Computed values

Q: What does ωB97M-V//r²SCAN+rVV10 give for the reaction O-H* + AlCl3 → O-AlCl2* + HCl (first ligand exchange) on hydroxylated (101) surface of α-cristobalite SiO$_2$, 4.9 OH nm⁻², all single silanols (1.63 nm² cell) (remark: r2SCAN+rVV10 missed its lab check on barriers; a lower path may exist)?
A: The activation barrier, largest rise from a minimum to a saddle is 0.67 eV and the backward barrier, largest climb from a minimum to a saddle is 0.64 eV.

Task: estimate the RPBE//r²SCAN+rVV10 result for the etch step (*Ge)SiI3 + H(g) → *Ge• + SiHI3(g) (H• breaking the last Si-Ge back bond, from the Si side) on (111) surface of germanium with every outermost atom terminated by a single hydrogen atom (1.25 nm² cell) (remark: r2SCAN+rVV10 missed its lab check on barriers; a lower path may exist; a state is metallic, and so sensitive to the k-mesh; any barrier to the etchant's arrival is left out; for an etchant aimed at that atom, though a free one may go elsewhere; semilocal DFT tends to lower or remove radicals' barriers).
Answer: E$_a$ from the start of the path 0.07 eV